Simulation summary

Calculations on SRO(010) (Pnma)/iron(100) (Im-3m) with r2SCAN+rVV10 yield an ideal work of separation (W_sep) of 4.42 J m⁻², a d_min (film–substrate) of 1.86 angstrom and a Φ(SrRuO3) − Φ(Fe) of 1.13 eV. With r2SCAN+rVV10, we obtain for Th3Sb4(110) (I-43d)/gallium phosphide (110) (F-43m) an ideal work of separation (W_sep) of 1.05 J m⁻², a d_min (film–substrate) of 2.49 angstrom and an interfacial dipole shift of -0.47 eV. Calculations on scandium(III) selenide (001) (Fddd)/dysprosium oxide (110) (Ia-3) with r2SCAN+rVV10 yield an ideal work of separation (W_sep) of 1.19 J m⁻², a d_min (film–substrate) of 1.98 angstrom and an interfacial dipole shift of 1.87 eV. Calculations on cobalt(100) (Fm-3m)/TaIr3(100) (Pm-3m) with r2SCAN+rVV10 yield an ideal work of separation (W_sep) of 5.00 J m⁻², a d_min (film–substrate) of 2.42 angstrom and a Φ(Co) − Φ(TaIr3) of -0.65 eV. With r2SCAN+rVV10, we obtain for copper(II) sulfide (0001) (P6_3/mmc)/LaCu2(0001) (P6/mmm) an ideal work of separation (W_sep) of 3.80 J m⁻², a d_min (film–substrate) of 2.62 angstrom and a Φ(CuS) − Φ(LaCu2) of 0.91 eV. With r2SCAN+rVV10, we obtain for copper aluminum ditelluride (110) (I-42d)/magnesium orthogermanate (110) (Fd-3m) an ideal work of separation (W_sep) of 1.37 J m⁻², a d_min (film–substrate) of 1.73 angstrom and an interfacial dipole shift of -0.07 eV. With r2SCAN+rVV10, we obtain for chromium aluminum carbide (0001) (P6_3/mmc)/NdGa2(0001) (P6/mmm) an ideal work of separation (W_sep) of 3.82 J m⁻², a d_min (film–substrate) of 2.40 angstrom and a Φ(Cr2AlC) − Φ(NdGa2) of 0.38 eV. Calculations on Ru(0001) on Pt2Si(112) (ThH2 structure) with r2SCAN+rVV10 yield a separation work of 3.93 J m⁻², a Wad (capped at 2γ_metal) of 3.93 J m⁻², a contact angle θ of 78 degrees and an interlayer distance at the interface of 2.06 angstrom. With r2SCAN+rVV10, we obtain for Fm-3m PbS(100) on P63/mmc Al5C3N(0001) an ideal work of separation (W_sep) of 0.63 J m⁻², a d_min (film–substrate) of 2.57 angstrom and an interfacial dipole shift of -0.27 eV. With r2SCAN+rVV10, we obtain for P4/mmm NbRu(101) on Fm-3m Pd(110) an ideal work of separation (W_sep) of 4.74 J m⁻², a d_min (film–substrate) of 2.44 angstrom and a Φ(NbRu) − Φ(Pd) of -0.51 eV. Calculations on Pm-3m AuZn(110) on Ia-3 Dy2O3(110) with r2SCAN+rVV10 (remark: this method failed a lab check: work of separation) yield an ideal work of separation (W_sep) of 1.30 J m⁻². Calculations on HoHg(100) (Pm-3m)/BaHfN2(001) (P4/nmm) with r2SCAN+rVV10 (remark: this method failed a lab check: work of separation) yield an ideal work of separation (W_sep) of 1.40 J m⁻².